Compound, Symmetry, System, Method, Result
RbMgCl3 (rubidium magnesium chloride), #194, "V_Mg[0] center, simulation box of 40 atoms", r2SCAN, theoretical widest gap near the Fermi level 5.664 eV; theoretical gap between filled and empty levels 0.000 eV
V10Mn(001) surface, #12, t_film = 14.6 Å, r2SCAN, density of states within about 0.2 eV of the Fermi level 1.413 states/eV per atom